Computed values

- Ta4Nb3 [R-3m], (10-11) surface, ending in half a plane of Nb over Nb and Ta: r²SCAN surface energy σ 2.65 J m⁻²